DFT results

Calculations on CaCuAl in P-62m, #189 with HSE06 (remark: doubtful: it includes the strain energy of another functional's geometry) yield a formation energy of -0.23 eV/atom.

Calculations on Sc2IrNi3 in R-3m with SOGGA11 yield a formation energy of -0.65 eV/atom.